Relaxed structures from a DFT study of S on N's site at the threading screw (c-type) dislocation in AlN (P63mc)

They can include metastable forms and reference structures, such as a clean host or a free molecule. Learned potentials proposed many of the starting structures, and made any amorphous part.

The defect in the dipole's cell (Al336N335S, charge +1), relaxed in r2SCAN:
672
Lattice="17.0646 -18.8737 2.4891 20.2065 18.8737 -2.4891 0 0 9.9566" pbc="T T T"
N 26.641 11.673 -1.422
N 15.855 14.315 -1.356
N 17.377 11.667 -1.339
N 20.454 11.693 -1.213
N 23.549 11.689 -1.241
N 18.903 14.409 -1.12
N 22.002 14.402 -1.065
Al 14.23 9.874 -1.018
Al 26.671 9.873 -0.874
Al 15.8 7.216 -0.82
Al 17.352 9.878 -0.767
Al 15.803 12.527 -0.838
N 20.451 17.111 -0.827
Al 25.117 7.184 -0.734
Al 20.451 9.889 -0.655
Al 23.56 9.885 -0.69
Al 25.117 12.575 -0.682
Al 18.898 7.189 -0.641
Al 22.005 7.191 -0.611
Al 18.897 12.587 -0.635
Al 22.006 12.584 -0.584
Al 17.344 4.502 -0.547
Al 23.562 4.497 -0.491
Al 17.34 15.282 -0.546
Al 20.448 4.498 -0.449
Al 20.452 15.281 -0.413
Al 18.896 1.809 -0.215
Al 21.999 1.807 -0.191
N 31.239 1.905 -0.137
N 4.92 4.51 -0.12
Al 1.811 0.889 0.064
Al 4.902 0.883 0.074
Al 35.978 0.896 0.097
N 7.983 4.613 0.089
Al 14.117 -0.924 0.202
Al 23.526 -0.882 0.162
Al 7.941 0.924 0.241
Al 32.798 0.999 0.184
N 9.336 2.071 0.167
N 32.835 4.531 0.16
Al 26.596 -0.954 0.399
N 9.597 7.203 0.403
Al 15.765 -3.58 0.498
Al 6.456 3.594 0.47
N 11.064 -4.505 0.596
Al 25.067 -3.611 0.573
N 11.159 4.501 0.587
N 11.15 9.882 0.552
N 29.771 -4.527 0.711
Al 11.064 1.493 0.669
N 29.685 4.481 0.673
Al 12.662 -3.531 0.822
Al 31.329 3.548 0.839
Al 7.978 6.343 0.805
N 12.708 7.198 0.763
Al 26.593 -6.36 0.917
Al 9.448 3.767 0.877
N 28.184 7.181 0.884
N 14.256 9.886 0.883
N 7.974 -4.491 1.048
Al 28.066 -3.799 1.02
Al 29.678 -1.552 1.033
N 12.873 1.958 1.038
N 26.631 9.87 1.026
N 31.478 -1.984 1.135
N 14.281 4.549 1.101
N 15.816 7.204 1.081
N 17.36 9.892 1.132
N 15.808 12.579 1.061
Al 11.127 -6.289 1.173
N 9.559 -1.74 1.213
N 26.615 4.476 1.161
Al 11.116 6.296 1.168
N 25.08 7.182 1.162
N 20.447 9.895 1.246
N 23.539 9.892 1.21
N 25.088 12.592 1.22
Al 9.57 -8.998 1.313
Al 29.734 -6.335 1.289
N 4.897 -4.48 1.335
Al 29.78 6.271 1.271
N 18.9 7.179 1.259
N 21.992 7.183 1.291
Al 12.669 8.985 1.324
N 18.9 12.607 1.266
N 21.994 12.601 1.316
N 28.124 1.729 1.435
N 17.345 4.47 1.352
N 23.538 4.473 1.411
N 17.341 15.312 1.354
Al 8.013 -6.305 1.545
Al 9.561 -3.622 1.503
N 6.428 -1.778 1.516
N 20.44 4.471 1.452
Al 28.221 8.976 1.465
Al 14.224 11.668 1.475
N 20.446 15.305 1.486
Al 31.346 -3.742 1.608
N 34.411 -1.737 1.57
N 15.767 1.745 1.587
N 25.05 1.768 1.638
Al 28.199 3.636 1.65
Al 12.702 3.675 1.56
Al 14.235 6.337 1.579
Al 15.788 8.996 1.624
N 3.349 -1.771 1.65
N 18.878 1.767 1.686
N 21.979 1.769 1.711
Al 26.658 6.3 1.655
Al 25.103 8.982 1.722
Al 26.65 11.648 1.661
Al 17.344 11.676 1.743
Al 15.785 14.35 1.733
Al 17.333 6.292 1.82
Al 18.894 8.984 1.802
Al 21.998 8.99 1.838
Al 23.551 11.683 1.837
Al 6.465 -3.612 1.905
Al 15.77 3.602 1.921
Al 20.442 6.292 1.924
Al 23.549 6.297 1.879
Al 20.444 11.688 1.864
N 17.304 -0.931 2.002
N 20.429 -0.923 2.005
N 1.806 0.927 1.964
N 4.905 0.929 1.98
N 35.962 0.939 1.992
Al 25.098 3.615 2.006
Al 18.884 14.387 1.956
Al 21.998 14.38 2.012
Al 3.356 -3.601 2.06
N 14.095 -0.978 2.122
N 23.543 -0.928 2.065
N 7.947 0.937 2.105
N 32.761 1.022 2.106
Al 18.879 3.6 2.089
Al 21.988 3.603 2.115
Al 7.882 -0.89 2.213
Al 32.85 -0.875 2.191
Al 10.67 -0.725 2.196
Al 14.132 0.943 2.192
N 18.878 -14.367 2.31
N 18.873 -3.608 2.272
N 21.989 -3.609 2.304
Al 4.894 -0.912 2.321
N 26.63 -0.949 2.26
Al 35.968 -0.899 2.341
Al 29.319 0.671 2.299
Al 17.311 0.909 2.347
Al 20.444 17.072 2.252
N 15.76 -14.354 2.39
N 20.432 -6.29 2.449
N 15.751 -3.618 2.393
Al 1.802 -0.906 2.352
Al 20.421 0.911 2.393
Al 23.509 0.916 2.408
Al 26.512 0.904 2.351
N 10.975 0.992 2.43
N 6.476 3.62 2.376
N 17.323 -11.677 2.497
N 20.432 -11.673 2.475
N 18.878 -8.983 2.516
N 17.319 -6.295 2.493
N 25.1 -3.62 2.475
N 23.526 -11.644 2.602
N 15.768 -8.995 2.622
N 21.984 -8.974 2.557
N 23.546 -6.298 2.557
N 14.204 -11.665 2.669
N 25.1 -8.993 2.744
N 14.205 -6.339 2.687
N 12.634 -3.683 2.727
Al 15.738 -1.769 2.734
Al 18.866 -1.78 2.68
Al 21.973 -1.782 2.712
Al 3.36 1.785 2.655
Al 34.427 1.805 2.732
N 9.553 3.694 2.736
N 31.302 3.737 2.731
N 8.024 6.325 2.705
Al 17.327 -15.283 2.845
Al 20.427 -15.292 2.837
N 26.646 -6.32 2.818
N 29.663 -1.047 2.776
Al 6.438 1.784 2.763
N 12.637 -8.992 2.875
Al 20.423 -4.477 2.93
N 28.174 -3.671 2.904
Al 25.06 -1.79 2.856
Al 14.225 -15.264 2.995
Al 18.881 -12.591 3.017
N 11.066 -11.682 2.977
Al 17.324 -4.477 2.973
Al 23.52 -4.486 3.032
Al 9.493 1.847 3.037
Al 4.912 4.487 2.955
Al 15.781 -12.581 3.111
Al 21.972 -12.586 3.072
Al 17.335 -9.891 3.135
Al 20.427 -9.885 3.105
Al 18.879 -7.181 3.074
Al 21.971 -7.178 3.11
N 11.079 -6.305 3.074
N 11.157 6.276 3.069
Al 23.512 -9.873 3.227
N 9.528 -8.994 3.211
Al 15.789 -7.201 3.19
N 29.767 -6.309 3.183
Al 14.239 -4.539 3.175
Al 7.977 4.519 3.221
Al 32.909 4.568 3.212
N 29.735 6.305 3.173
N 12.703 8.97 3.224
Al 12.675 -12.57 3.347
Al 14.231 -9.882 3.31
Al 25.062 -7.203 3.298
Al 26.581 -4.531 3.338
Al 12.723 -1.961 3.316
Al 28.116 -1.853 3.271
Al 31.426 2.018 3.283
N 7.952 -6.334 3.445
N 9.419 -3.728 3.373
N 28.188 8.986 3.366
N 14.252 11.668 3.375
Al 26.627 -9.888 3.482
Al 12.675 -7.202 3.47
N 31.316 -3.625 3.483
N 12.67 3.52 3.457
N 28.068 3.737 3.507
N 14.248 6.27 3.474
Al 9.562 7.186 3.475
N 15.805 8.975 3.522
Al 11.119 -9.898 3.611
Al 28.174 -7.209 3.604
N 26.605 6.33 3.556
N 25.076 8.993 3.623
Al 11.115 9.875 3.634
N 17.361 11.676 3.641
N 26.63 11.667 3.562
N 15.813 14.356 3.628
Al 11.097 -4.515 3.66
Al 11.073 4.492 3.685
Al 29.763 4.523 3.742
N 17.348 6.267 3.718
N 18.903 8.975 3.701
N 21.992 8.986 3.739
N 23.541 11.699 3.738
Al 9.563 -7.211 3.83
Al 29.711 -4.541 3.781
N 6.424 -3.579 3.815
N 10.961 -1.378 3.794
N 29.655 1.46 3.806
N 15.787 3.561 3.812
N 20.444 6.273 3.824
N 23.532 6.28 3.781
N 20.447 11.696 3.766
N 25.073 3.584 3.913
Al 12.66 7.183 3.853
N 18.891 14.409 3.859
N 21.998 14.407 3.915
N 3.335 -3.574 3.961
N 18.886 3.572 3.987
N 21.983 3.574 4.015
Al 28.219 7.203 3.954
Al 14.221 9.873 3.961
Al 31.261 -1.862 4.147
N 7.902 -0.871 4.061
N 32.821 -0.847 4.085
N 14.124 0.864 4.106
Al 26.66 9.876 4.109
Al 15.785 12.553 4.131
Al 7.963 -4.598 4.164
Al 9.284 -2.059 4.198
N 4.88 -0.878 4.221
N 35.956 -0.872 4.237
N 17.31 0.876 4.24
N 26.559 0.885 4.208
Al 14.196 4.482 4.154
Al 15.774 7.186 4.158
Al 25.089 7.221 4.248
Al 17.338 9.877 4.209
N 20.447 17.111 4.152
N 1.793 -0.877 4.252
N 20.428 0.882 4.292
N 23.522 0.882 4.307
Al 12.453 1.76 4.262
Al 27.966 2.062 4.323
Al 26.611 4.602 4.276
Al 18.883 7.187 4.335
Al 20.442 9.891 4.324
Al 23.548 9.898 4.29
Al 18.889 12.588 4.343
Al 25.113 12.581 4.297
Al 4.897 -4.505 4.414
Al 17.312 4.492 4.428
Al 21.99 7.198 4.369
Al 22 12.589 4.396
Al 17.325 15.286 4.431
Al 20.429 4.499 4.529
Al 23.534 4.511 4.488
N 15.806 -1.823 4.629
N 18.896 -1.808 4.579
N 22.009 -1.807 4.612
Al 34.369 -1.792 4.634
N 3.393 1.813 4.554
Al 15.705 1.801 4.606
N 34.506 1.854 4.614
Al 20.446 15.283 4.565
N 17.321 -15.25 4.745
N 20.432 -15.259 4.737
Al 3.345 -1.808 4.735
Al 6.43 -1.811 4.653
N 6.526 1.808 4.664
N 20.445 -4.493 4.83
N 25.145 -1.804 4.755
Al 18.858 1.808 4.756
Al 21.97 1.815 4.794
Al 25.057 1.834 4.751
N 14.206 -15.224 4.889
N 18.883 -12.57 4.917
N 17.334 -4.502 4.872
N 23.566 -4.493 4.935
N 9.709 1.853 4.895
N 4.948 4.502 4.858
N 15.769 -12.557 5.01
N 21.99 -12.567 4.973
N 17.334 -9.886 5.034
N 20.44 -9.877 5.006
N 18.887 -7.188 4.974
N 21.997 -7.182 5.011
Al 1.836 0.889 5.043
Al 17.328 -17.08 5.147
N 23.544 -9.872 5.126
N 15.791 -7.219 5.088
N 14.266 -4.612 5.071
N 12.91 -2.075 5.149
Al 17.345 -0.882 5.074
Al 20.439 -0.881 5.082
Al 23.541 -0.873 5.141
Al 4.943 0.88 5.064
Al 36.027 0.898 5.064
N 31.685 2.198 5.079
N 8.063 4.514 5.112
N 32.95 4.673 5.104
N 12.659 -12.509 5.236
N 14.214 -9.862 5.208
N 25.107 -7.197 5.195
N 26.668 -4.505 5.227
N 28.316 -1.777 5.177
Al 14.303 -0.927 5.227
Al 8.135 0.919 5.17
Al 33.007 0.988 5.23
Al 26.654 -0.841 5.312
Al 18.883 -14.388 5.388
N 26.663 -9.892 5.38
N 12.647 -7.202 5.372
Al 18.886 -3.576 5.351
Al 21.986 -3.576 5.383
N 9.613 7.196 5.372
Al 15.787 -14.376 5.471
N 11.089 -9.883 5.512
N 28.216 -7.212 5.501
Al 20.433 -6.274 5.528
Al 15.789 -3.594 5.459
Al 6.483 3.578 5.465
N 11.155 9.889 5.533
Al 17.34 -11.686 5.576
Al 20.431 -11.684 5.554
Al 18.886 -8.981 5.594
Al 21.977 -8.975 5.638
Al 17.34 -6.282 5.568
Al 23.532 -6.279 5.639
N 11.085 -4.502 5.56
Al 25.081 -3.573 5.57
Al 11.179 -1.503 5.647
Al 30.001 1.579 5.583
N 11.181 4.499 5.578
N 29.75 4.501 5.636
Al 14.244 -11.657 5.743
Al 23.515 -11.671 5.69
Al 15.8 -8.994 5.703
N 9.533 -7.201 5.731
N 29.76 -4.54 5.668
N 12.705 7.19 5.749
Al 25.078 -8.99 5.823
Al 14.266 -6.346 5.78
Al 9.583 3.523 5.8
Al 8.02 6.29 5.776
Al 26.629 -6.301 5.891
Al 12.796 -3.772 5.857
Al 28.18 -3.586 5.931
Al 31.496 3.826 5.883
N 28.189 7.197 5.856
N 14.254 9.889 5.86
Al 12.678 -8.991 5.952
N 9.37 -1.962 6.011
N 14.268 4.484 6.036
N 26.642 9.893 6.009
N 15.811 12.581 6.03
Al 11.128 -11.673 6.064
Al 11.126 -6.302 6.138
N 7.96 -4.553 6.068
N 31.269 -1.916 6.067
N 15.808 7.189 6.053
N 25.086 7.198 6.149
N 17.358 9.887 6.107
Al 29.729 -0.983 6.226
N 12.684 1.733 6.202
N 28.163 1.902 6.153
N 26.634 4.524 6.181
Al 11.114 6.279 6.159
Al 29.784 6.295 6.243
N 18.9 7.18 6.236
N 20.449 9.895 6.225
N 23.542 9.9 6.191
N 18.902 12.606 6.245
N 25.099 12.604 6.196
Al 9.572 -8.992 6.289
Al 29.721 -6.316 6.27
N 4.894 -4.471 6.314
N 17.345 4.476 6.331
N 21.995 7.184 6.27
Al 12.671 8.982 6.302
N 21.999 12.604 6.296
N 17.355 15.32 6.339
N 20.447 4.473 6.43
N 23.547 4.472 6.388
Al 28.228 8.99 6.444
Al 14.227 11.673 6.447
Al 8.007 -6.342 6.548
Al 9.538 -3.682 6.531
Al 31.275 -3.678 6.532
N 34.378 -1.753 6.533
N 6.474 -1.748 6.549
N 15.818 1.774 6.51
Al 12.681 3.613 6.49
Al 14.229 6.295 6.532
N 20.456 15.307 6.465
N 3.36 -1.766 6.637
N 25.132 1.759 6.646
Al 28.219 3.648 6.635
Al 15.784 8.987 6.596
Al 26.673 11.682 6.639
N 18.898 1.771 6.657
N 22.006 1.771 6.694
Al 26.667 6.329 6.656
Al 25.11 8.999 6.705
Al 17.347 11.671 6.718
Al 15.811 14.335 6.705
Al 17.334 6.294 6.797
Al 18.895 8.984 6.779
Al 22.002 8.992 6.816
Al 20.449 11.688 6.842
Al 23.561 11.691 6.815
Al 6.47 -3.606 6.885
N 30.396 0.5 6.9
N 1.837 0.928 6.942
Al 15.777 3.608 6.898
Al 20.445 6.293 6.902
Al 23.555 6.299 6.857
Al 18.896 14.385 6.935
N 17.357 -17.05 7.043
Al 3.356 -3.597 7.043
N 17.346 -0.929 6.98
N 20.45 -0.921 6.983
N 23.561 -0.923 7.036
N 4.951 0.931 6.958
N 36.025 0.944 6.963
Al 25.115 3.618 6.987
Al 22.01 14.383 6.99
N 14.299 -0.942 7.093
Al 32.822 -0.86 7.149
N 8.157 0.976 7.09
N 33.041 0.963 7.074
Al 18.887 3.602 7.064
Al 21.998 3.604 7.097
Al 8.107 -0.947 7.158
N 26.698 -0.922 7.207
Al 11.577 0.71 7.18
Al 14.363 0.884 7.203
Al 20.468 17.076 7.226
N 18.896 -14.367 7.289
N 18.888 -3.608 7.252
N 22 -3.607 7.282
Al 1.809 -0.905 7.33
Al 4.928 -0.909 7.304
Al 35.957 -0.893 7.302
Al 17.351 0.912 7.322
Al 26.751 0.992 7.304
N 15.791 -14.345 7.369
N 20.441 -6.292 7.428
N 15.774 -3.62 7.365
N 11.268 -1.005 7.411
Al 20.444 0.913 7.37
Al 23.561 0.919 7.383
N 6.498 3.617 7.36
N 17.337 -11.671 7.475
N 20.446 -11.677 7.454
N 18.887 -8.983 7.494
N 21.996 -8.981 7.537
N 17.331 -6.296 7.469
N 23.554 -6.293 7.537
N 25.113 -3.599 7.464
N 23.553 -11.673 7.586
N 14.238 -11.619 7.643
N 15.782 -8.98 7.602
Al 3.388 1.785 7.63
N 25.109 -8.993 7.72
N 14.223 -6.323 7.68
N 12.691 -3.698 7.716
Al 18.89 -1.779 7.663
Al 21.99 -1.778 7.691
Al 6.511 1.766 7.698
N 31.327 3.621 7.723
N 9.612 3.677 7.705
N 8.038 6.335 7.667
Al 17.347 -15.283 7.826
Al 20.445 -15.293 7.815
N 26.663 -6.311 7.782
N 28.226 -3.595 7.822
Al 15.809 -1.785 7.755
Al 25.088 -1.754 7.814
Al 34.51 1.807 7.751
N 12.644 -8.978 7.854
Al 17.338 -4.481 7.948
Al 20.434 -4.478 7.908
Al 31.418 1.712 7.921
Al 4.923 4.479 7.937
Al 14.255 -15.252 7.96
Al 18.891 -12.59 7.996
N 11.088 -11.659 7.969
N 11.084 -6.279 8.039
Al 23.53 -4.479 8.014
Al 12.751 -1.854 8.023
Al 15.794 -12.57 8.085
Al 21.986 -12.595 8.053
Al 17.343 -9.887 8.114
Al 20.435 -9.887 8.084
Al 18.887 -7.182 8.052
Al 21.98 -7.181 8.088
N 29.734 6.232 8.145
N 11.162 6.297 8.06
Al 23.527 -9.888 8.203
N 9.534 -8.972 8.19
Al 15.801 -7.192 8.177
N 29.77 -6.273 8.175
Al 14.268 -4.522 8.203
Al 8.006 4.532 8.15
Al 32.905 4.492 8.228
N 12.71 8.981 8.201
Al 12.727 -12.495 8.344
Al 14.246 -9.855 8.293
Al 25.074 -7.199 8.268
Al 26.616 -4.515 8.27
Al 9.523 1.954 8.291
N 28.195 8.96 8.344
N 14.265 11.665 8.347
Al 12.679 -7.188 8.444
N 7.992 -6.275 8.443
N 9.571 -3.527 8.429
Al 28.023 -1.846 8.353
N 12.825 3.721 8.359
N 14.29 6.326 8.433
Al 26.632 -9.894 8.458
N 31.343 -3.571 8.45
Al 9.565 7.189 8.457
N 15.82 8.991 8.497
Al 11.123 -9.877 8.594
Al 28.181 -7.197 8.585
N 28.2 3.432 8.55
Al 11.146 4.506 8.644
N 26.649 6.25 8.551
N 25.094 8.971 8.602
Al 11.117 9.869 8.611
Al 11.168 -4.498 8.659
Al 29.817 4.432 8.738
N 17.363 6.276 8.699
N 18.913 8.974 8.679
N 22.001 8.98 8.717
Al 9.58 -7.19 8.822
Al 29.731 -4.49 8.763
N 6.454 -3.564 8.776
N 11.286 1.369 8.776
N 15.82 3.575 8.808
N 20.456 6.271 8.802
N 23.547 6.267 8.756
Al 12.678 7.197 8.819
N 3.353 -3.572 8.942
N 25.094 3.554 8.879
Al 28.236 7.17 8.944
N 14.346 0.866 9.05
N 18.908 3.572 8.963
N 22.002 3.57 8.995
Al 8.043 -4.489 9.122
N 8.116 -0.866 9.073
N 32.949 -0.813 9.054
S 29.697 -0.298 9.111
Al 9.778 -1.768 9.23
N 1.817 -0.876 9.229
N 4.934 -0.876 9.197
N 35.994 -0.859 9.204
N 26.678 0.842 9.229
N 17.367 0.877 9.221
Al 12.961 2.051 9.183
Al 26.686 4.471 9.235
Al 14.279 4.589 9.154
Al 31.574 -1.917 9.292
N 20.453 0.879 9.268
N 23.554 0.868 9.277
Al 4.926 -4.493 9.389
Al 28.261 1.743 9.531
N 3.36 1.815 9.529
Al 6.534 -1.803 9.569
N 18.872 -1.807 9.563
N 21.993 -1.81 9.591
Al 34.442 -1.777 9.621
N 6.444 1.824 9.593
Al 15.813 1.807 9.648
N 17.335 -15.25 9.727
N 20.446 -15.259 9.715
Al 3.38 -1.804 9.705
N 15.731 -1.809 9.657
N 25.099 -1.83 9.717
Al 25.119 1.802 9.691
N 34.412 1.841 9.656
N 20.431 -4.494 9.809
N 14.228 -15.234 9.864
N 18.884 -12.568 9.896
N 17.309 -4.495 9.851
N 23.542 -4.508 9.912
N 12.549 -1.858 9.881
N 15.77 -12.555 9.985
N 21.993 -12.574 9.953
N 17.325 -9.877 10.014
N 20.434 -9.879 9.984
N 18.875 -7.185 9.953
N 21.986 -7.187 9.987
Al 17.358 -17.082 10.129
N 23.537 -9.881 10.1
N 15.763 -7.193 10.074
N 14.187 -4.516 10.094
Al 17.31 -0.88 10.063
Al 20.425 -0.883 10.061
N 12.658 -12.56 10.24
N 14.205 -9.871 10.192
N 25.084 -7.229 10.166
N 26.609 -4.617 10.165
N 28.049 -2.121 10.22
N 12.631 -7.199 10.342
Al 18.871 -3.576 10.329
Al 15.792 -14.372 10.444
Al 18.892 -14.387 10.366
N 26.662 -9.892 10.359
Al 21.973 -3.58 10.361
Al 20.432 -11.686 10.531
N 11.084 -9.9 10.492
N 28.215 -7.215 10.485
Al 20.424 -6.275 10.506
Al 17.337 -11.682 10.553
Al 18.881 -8.979 10.572
Al 21.973 -8.979 10.613
Al 17.327 -6.276 10.551
Al 23.52 -6.291 10.613
Al 14.238 -11.674 10.731
Al 23.519 -11.677 10.659
Al 15.785 -8.983 10.683
N 9.537 -7.201 10.719
Al 25.067 -9.008 10.8
Al 14.223 -6.296 10.753
Al 12.671 -8.99 10.931
Al 11.12 -11.701 11.037
N 17.32 -17.053 12.03
